Computed values

PET-MAD, on structures that it relaxed and DFT didn't run on Al₃Ta₅B (#193), (101̄0)-oriented surface (remark: on (10−10), with the saddle 0.21 eV below the gas) finished: dissociative adsorption barrier of gas-phase H₂O (MLIP, on MLIP-relaxed structures) = 0.00 eV
PET-MAD, on structures that it relaxed and DFT didn't run on spinel CdIn2O4 (Fd-3m), (100) surface (remark: on (100), with the saddle 0.58 eV below the gas) finished: dissociative adsorption barrier of gas-phase H₂O (MLIP, on MLIP-relaxed structures) = 0.00 eV